Computed values

| Compound | Space group | System | Functional | Remark | Result |
|---|---|---|---|---|---|
| freestanding (001)-oriented antipolar Pbca HfO2 thin film with a thickness of 6 cation layers | - | indexing cell 10.0 × 5.2 × 5.0 Å, biaxial strain: -1.5%, adsorbates: none | r²SCAN+rVV10 | not checked against measurements; rough | ΔE(S→T) 4.3 eV |
| an O vacancy with added H near the interface of amorphous SiO2 on amorphous InGaZnO4 (model 2) | - | 0.5 Å into the amorphous InGaZnO4 from interface 2 | DFT-HSE06 | one site in one model; shallow levels aren't counted; the passivant doesn't stay bonded at the defect; includes a wider rearrangement of the stack | stable charge state at the a-InGaZnO4 VBM 3 e; charge state of lowest formation energy at the conduction band minimum of amorphous InGaZnO4 1 e |
| cyclo[C(CHC)CCCHCH] adsorbed on Ru(0001) | - | - | RPBE//rev-vdW-DF2 | the same calculation in rev-vdW-DF2 missed its lab check | E_f (vs. CH4(g), H2(g)) 9.87 eV |
| SiMe3(NHSiMe3) adsorbed on bare θ-TaN(0001), ending in Ta | - | intact molecule, surface coverage 1.12 nm^-2 | r²SCAN+rVV10 | the surface is metastable, as it has a lower form; at best metastable, as a reacted form is lower in r2SCAN+rVV10 | adsorption-induced deformation energy of the surface 0.27 eV; adsorbate distortion energy 0.60 eV; ΔE_int of the deformed adsorbate and slab -1.84 eV; E_ads,nl (nonlocal dispersion part of the adsorption energy) -0.92 eV |
| α-cristobalite SiO2(101) with 4.9 single silanols per nm² | - | O atom (in C5H13OSi; bonded to C and Si; accepting 2 H bonds from O) of the adsorbed product of the step O-SiMe2(NMe2)* + iPrOH → O-SiMe2(OiPr)* + HNMe2 (earlier: SiMe2(NMe2)2 binds at O-H and loses NMe2 as HNMe2), coverage 0.61 per nm² | r²SCAN on r²SCAN+rVV10 geometries | the product may have lower forms | atoms-in-molecules (AIM) charge on O in the ground state -1.38 e; Bader charge on core-ionised O, counting the hole's positive charge -0.80 e; adsorbate's uptake of Bader electrons in response to core ionisation (overstates the charge transfer) 0.11 |
| β-Ga2O3 | C2/m | F migration by the vacancy mechanism, path: the lowest for long-range travel along one line, on O's site, paired with a vacancy of O, charge +3 | DFT-r2SCAN | the pair may not be bound; a rival form or path lies close; not checked against measurements | migration energy Em at ΔV/V0 = -1.5% (hydrostatic) 1.221 eV; migration energy Em at ΔV/V0 = +1.5% (hydrostatic) 1.326 eV; activation energy for migration under -2% biaxial strain in the (001) plane 1.132 eV; activation energy for migration under +2% biaxial strain in the (001) plane 1.455 eV; activation energy for migration with uniaxial stress along [100] giving -1% strain 1.161 eV; activation energy for migration with uniaxial stress along [100] giving +1% strain 1.389 eV |
| gas-phase dissociation AcOtBu → OtBu + CH3CO | - | parent molecule: tert-butyl acetate | B2GP-PLYP-D3(BJ)//ωB97X-D3(BJ) | not checked against measurements | energy required to break the bond at T = 0 K 4.17 eV |
| complexation of aqueous [Hf(OH)4(H2O)2] by C3H6O3 to form [Hf(C3H4O3)(OH)2(H2O)3] with loss of H2O | - | ligand, in any protonation state: L-lactate | LC-ωPBE-D3(BJ)/SMD//B3LYP-D4 with no outer waters | not checked against measurements, and ωB97M-V/SMD's mean absolute error on binding constants is 8.1 log units | base-10 logarithm of the equilibrium constant at 25 °C 4.9 |
| complexation of aqueous [MoO2(OH)2(H2O)] by H2O2 to form [MoO2(O2)(H2O)2] with loss of H2O | - | ligand, in any protonation state: peroxide | ωB97M-V/SMD//B3LYP-D4 with 12 explicit outer waters plus a DLPNO-CCSD(T) correction found without them | not checked against measurements, and ωB97M-V/SMD's mean absolute error on binding constants is 1.8 log units | base-10 logarithm of the equilibrium constant at 25 °C 8.2 |
| NH2 on F-terminated wurtzite ZnO(10-10), 11.9 F per nm² | - | intact molecule, surface coverage 0.75 nm^-2 | HSE06-D3//r²SCAN+rVV10 | not checked against measurements; the program warned about an electronic state; the gap nearly closes, so it's sensitive to the cell and method; the surface is metastable, as it has a lower form; a bond of the surface opens | ΔE_ads (negative means binding) -0.18 eV |
| SiC | F-43m | aluminum on a carbon site at an antiphase domain boundary lying on (110), translated along the interface relative to the ideal geometry, total charge -1 | DFT-r2SCAN | - | dNN(Al), site closest to fault plane 1.875 Å; Al nearest-neighbour distance far from the fault plane 2.181 Å |
| monoclinic HfO2 (P21/c) alloyed with Al and P at 6.25% and 6.25% of the metal sites, respectively | - | cell and ions relaxed to zero stress, single Hf28Al2P2O64 SQS cell | DFT (LDA) | not checked against measurements | mean optical dielectric constant 4.74 |